DFT results

Si(100)-(2×1), with one H on each dimer atom, reaction Si-H* + SiMe3Cl → Si-Cl* + SiHMe3 (ligand's swap with surface hydrogen), 1.18 nm² cell / RPBE//r²SCAN+rVV10 (remark: not checked against measurements) / adsorption energy before reaction (negative if bound): 0.29 eV / reaction energy (from the separated reactants to the separated products): 0.23 eV / reaction energy (from the separated reactants to the adsorbed products, before desorption): 0.45 eV / desorption energy of the gaseous product: -0.22 eV